Simulation summary

Calculations on an O atom (bonded to 2 In, 1 Ga and 1 Zn at 1.87 to 2.36 Å) in amorphous InGaZnO4 quenched at 3 K/ps (defect-free, quenched sample 3) with r2SCAN (remark: such values missed their lab check; a learned potential made the glass) yield a ¹⁷O C_Q of 4.71 MHz and a quadrupolar asymmetry parameter η_Q of 0.31.
With transition-state theory on ωB97M-V//r2SCAN+rVV10, we obtain for the reaction O-H* + Ru(EtCp)2 → O-Ru(EtCp)* + EtCpH (Ru(EtCp)2 = bis(ethylcyclopentadienyl)ruthenium) at a full inhibitor layer of acetic acid (bound by AcOH + OH* → C2H3O2* + H2O; 3.4 per nm²) on a-SiO2 (4.1 OH/nm²) (1.45 nm² cell, gas at 10 Pa) (remark: not checked against measurements; one patch of a glass that a learned potential made; the slab has a lower form; with estimated vibrations) a log10 of the net rate per site in s⁻¹ at 150 °C, ignoring competing reactions of -33.0, a log10 of the net rate per site in s⁻¹ at 250 °C, ignoring competing reactions of -27.4 and a log10 of the net rate per site in s⁻¹ at 350 °C, ignoring competing reactions of -23.5.